Relaxed structures from a DFT study of the aqueous equilibrium [CuI(H2O)4]⁺ + I⁻ ⇌ [CuI2(H2O)3] + H2O

They can include metastable forms and fragments. Learned potentials proposed many of the starting structures.

A dissolved species (1 Cu, 6 H, 2 I and 3 O atoms, doublet), relaxed in B3LYP-D4 in a continuum of water:
12
pbc="F F F"
Cu -0.297 -0.067 -0.779
I 0.977 0.836 -2.894
I -2.651 0.859 -1.499
O -1.223 -1.236 0.714
O 0.365 1.429 0.842
O 1.341 -1.319 -0.338
H -0.729 -1.238 1.552
H -0.383 1.974 1.135
H 2.164 -1.028 -0.766
H 1.545 -1.365 0.612
H 1.003 2.066 0.484
H -2.111 -0.911 0.939

A dissolved species (1 Cu, 4 H, 2 I and 2 O atoms, doublet), relaxed in B3LYP-D4 in a continuum of water:
9
pbc="F F F"
Cu -0.095 -0.725 -0.249
I -2.095 -2.126 -1.078
I 1.6 -2.643 0.079
O 1.344 0.722 -0.621
O -1.278 0.834 0.465
H -0.851 1.392 1.138
H 2.261 0.436 -0.47
H -2.128 0.564 0.85
H 1.24 1.545 -0.113

A dissolved species (1 Cu, 8 H, 2 I and 4 O atoms, doublet), relaxed in B3LYP-D4 in a continuum of water:
15
pbc="F F F"
Cu -0.354 0.333 -0.075
I -2.835 0.566 0.817
I -0.256 2.716 -1.236
O 1.681 -0.054 -0.543
O -0.204 -1.566 0.858
O 0.91 1.063 1.975
O -0.859 -0.913 -2.086
H 2.14 0.268 0.253
H 2.01 0.504 -1.267
H 0.215 -2.211 0.263
H -1.074 -1.942 1.071
H 0.481 0.671 2.752
H 0.768 2.017 2.075
H -0.827 -0.291 -2.831
H -1.796 -1.16 -2.026

A dissolved species (1 Cu, 2 H, 2 I and 1 O atoms, doublet), relaxed in B3LYP-D4 in a continuum of water:
6
pbc="F F F"
Cu -0.463 -0.512 -0.229
I -0.069 -1.464 2.117
I -2.099 -2.069 -1.232
O 0.64 1.141 -0.453
H 0.392 1.88 0.129
H 1.599 1.024 -0.331

A dissolved species with 12 outer waters (1 Cu, 30 H, 2 I and 15 O atoms, doublet), relaxed in B3LYP-D4 in a continuum of water:
48
pbc="F F F"
Cu -1.285 0.442 -1.094
I -0.129 1.825 -3.068
I -3.725 1.27 -1.784
O -2.132 -1.146 -0.057
O -0.969 1.617 0.873
O 0.514 -0.475 -0.723
H -1.47 -1.706 0.416
H -1.797 2.036 1.202
H 1.344 -0.089 -1.096
H 0.654 -0.481 0.248
H -0.317 2.334 0.689
H -2.75 -0.832 0.654
O -4.277 4.352 3.397
H -4.133 5.256 3.072
H -5.226 4.315 3.597
O -3.474 2.423 1.634
H -3.788 3.139 2.24
H -3.908 2.569 0.776
O 3.217 -3.933 -1.061
H 2.223 -3.904 -1.042
H 3.494 -3.671 -0.169
O 3.47 -1.923 -2.85
H 3.49 -2.675 -2.199
H 4.209 -2.067 -3.459
O 0.503 -3.727 -1.201
H 0.225 -3.28 -0.375
H 0.457 -3.05 -1.912
O 2.967 0.395 -1.554
H 2.837 1.087 -2.221
H 3.257 -0.412 -2.052
O 0.764 -0.176 2.057
H 1.609 0.294 1.877
H 0.066 0.49 1.855
O -3.675 -0.296 2.006
H -3.681 0.689 1.947
H -4.605 -0.559 1.933
O -0.257 -2.645 1.316
H -0.583 -3.206 2.036
H 0.199 -1.884 1.74
O 1.123 3.257 0.195
H 1.077 3.099 -0.764
H 1.816 2.634 0.515
O 0.741 -2.022 -3.47
H 1.716 -1.946 -3.365
H 0.418 -1.111 -3.375
O 2.915 1.284 1.044
H 3.781 1.5 1.422
H 3.094 0.909 0.15

A dissolved species with 12 outer waters (1 Cu, 32 H, 2 I and 16 O atoms, doublet), relaxed in B3LYP-D4 in a continuum of water:
51
pbc="F F F"
Cu -0.376 0.913 0.393
I -2.826 0.705 1.487
I -0.87 3.423 -0.463
O 1.551 0.978 -0.402
O 0.014 -1.028 1.033
O 0.735 1.596 2.548
O -0.843 -0.089 -1.82
H 2.149 1.602 0.091
H 1.542 1.236 -1.357
H 0.865 -1.359 0.643
H -0.685 -1.665 0.723
H 0.664 0.885 3.203
H 0.184 2.337 2.895
H -0.335 0.511 -2.405
H -1.796 0.045 -2.023
O 3.006 2.482 1.276
H 2.814 3.425 1.07
H 2.3 2.219 1.91
O 0.621 -2.338 -2.394
H -0.007 -1.603 -2.191
H 0.131 -3.17 -2.188
O 2.198 5.066 0.593
H 1.356 4.764 0.2
H 2.691 5.448 -0.15
O -2.083 -3.553 2.977
H -1.525 -2.824 3.345
H -2.959 -3.425 3.371
O 2.27 -1.035 -4.147
H 1.73 -1.636 -3.581
H 3.188 -1.198 -3.883
O -0.774 3.824 3.148
H -1.029 3.943 2.213
H -1.608 3.622 3.601
O -3.586 0.218 -2.008
H -3.661 0.445 -1.06
H -3.886 1.016 -2.473
O 2.297 -1.69 -0.292
H 2.287 -0.715 -0.409
H 1.789 -2.016 -1.073
O -0.82 -4.514 -1.519
H -1.513 -4.839 -2.113
H -1.294 -3.983 -0.834
O 1.246 1.255 -3.075
H 1.693 0.502 -3.538
H 1.361 2.038 -3.633
O -0.403 -1.477 3.726
H -0.18 -1.26 2.79
H -0.97 -0.746 4.015
O -1.895 -2.835 0.37
H -2.063 -3.149 1.299
H -2.694 -2.35 0.111
